Cu2ZnGeSTe3 (Amm2), at 3 GPa | WC | calculated band-gap energy: 0.00 eV